DFT results

crystal & space group & system & theory & remark & γ$_{surf}$ [J/m²] \\
\hline
LaMg3Rh & P21/m & (011) surface & r2SCAN & - & 0.82 \\
Li2NiGa & F-43m & (331) surface, no spin & r2SCAN & - & 0.98 \\
Ho3AlC3 & Pmma & (102) surface & r²SCAN+rVV10 & - & 1.83 \\
KSO$_2$Br & Pmmn, #59 & (100) face & r²SCAN+rVV10 & - & 0.15 \\
Mn$_2$V$_3$O$_8$ & P6$_3$mc, #186 & (10$\bar{1}$3) face & r2SCAN & may be polar & 1.05 \\
calcite-type gallium borate & - & (10$\bar{1}$4) face & r2SCAN & - & 0.87 \\
Hf2ZnB2 & Cmmm & (010) surface & r2SCAN & - & 2.00 \\
Y$_2$MgGe$_2$ & Cmmm, #65 & (111) face & r2SCAN & - & 1.03 \\
CuPt-ordered GaAlAs$_2$ & R3m, #160 & (01$\bar{1}$5) face & r²SCAN+rVV10 & may be polar & 1.18 \\
KMg$_2$Cd$_2$As$_3$ & R$\bar{3}$m, #166 & (10$\bar{1}$4) face & r2SCAN & - & 0.41 \\
Sr$_4$Nb$_5$O$_{15}$ & C2/m, #12 & (40$\bar{1}$) face & r²SCAN+rVV10 & - & 1.37 \\
CuCdGaS$_3$ & C222$_1$, #20 & (201) face & r2SCAN & - & 0.56 \\
Ta$_4$CN & C2/m, #12 & (100) face & r2SCAN & - & 3.08 \\
Ta$_3$Cr$_3$N & Fd$\bar{3}$m, #227 & (211) face, no spin & PBEsol & - & 3.38 \\
LiAg$_3$Cu$_4$Al$_8$Te$_{16}$ & I$\bar{4}$, #82 & (112) face & r2SCAN & - & 0.37 \\
RuSi$_{15}$B$_8$P$_8$ & C2, #5 & (100) face & r2SCAN & - & 1.53 \\